When a N dopant on an O site complexed with the In vacancy in c-In₂O₃ (charge +1, spin 1/2, on the In site with 6 O at a mean 2.19 Å, about C1 symmetry) is calculated with DD-PBE0 on HSE06 geometries (remark: this charge is never the stable one), the spin population summed over all In atoms is 0.03 electrons, the spin population summed over all N atoms is 0.71 electrons and the spin population summed over all O atoms is 0.27 electrons.